DFT results

Crystal, Symmetry, System, Theory, Result
tetragonal scheelite BVO, -, Bi 4f7/2 core level, HSE06, binding energy from the valence band top 155.57 eV
trirutile-type magnesium tantalate, -, Mg 2p3/2 core level, HSE06, binding energy from the valence band top 47.10 eV
defect chalcopyrite cadmium indium telluride, No. 82, In 3d5/2 core level, HSE06, binding energy from the valence band top 441.47 eV
mullite-type Bi2Fe4O9, -, O 1s core level, HSE06, binding energy from the valence band top 526.80 eV
Sr2P2S6, No. 14, "Sr 3d core level, reference: strontium, in space group 225", r2SCAN, binding energy from the valence band top 132.68 eV; binding energy shift -1.52 eV; initial state part of the shift -2.89 eV; screening part of the shift 1.37 eV
RbTmO2, No. 166, "Rb 3d core level, reference: rubidium, in space group 229", r2SCAN, binding energy from the valence band top 109.30 eV; binding energy shift -2.70 eV; initial state part of the shift -3.74 eV; screening part of the shift 1.04 eV
cubic SrTiO3, Pm-3m, Ti 2p3/2 core level, HSE06, binding energy from the valence band top 455.51 eV
Sc4C3, I-43d, Sc 2p3/2 core level, HSE06, binding energy from the valence band top 398.29 eV
rhombohedral germanium telluride, -, Ge 3d5/2 core level, HSE06, binding energy from the valence band top 29.33 eV
α-ZnP2, P43212, "P 2p core level, reference: CoP, in space group 62", r2SCAN, binding energy from the valence band top 128.48 eV; binding energy shift -1.02 eV; initial state part of the shift -1.60 eV; screening part of the shift 0.58 eV
anticotunnite lithium oxide, -, "O 1s core level, reference: IrO2, in space group 136", r2SCAN, binding energy from the valence band top 528.11 eV; binding energy shift -1.89 eV; initial state part of the shift -4.24 eV; screening part of the shift 2.35 eV
CuNb2O6, Pbcn, "Nb 3d core level, reference: niobium, in space group 229", r2SCAN, binding energy from the valence band top 205.07 eV; binding energy shift 2.77 eV; initial state part of the shift 1.23 eV; screening part of the shift 1.54 eV